Computed values

yttrium scandium gallium nitride (YScGaN3) (space group Imm2, #44) was studied in DFT-PBE (remark: without LO-TO splitting), where its highest zone-center phonon equals 563 cm-1.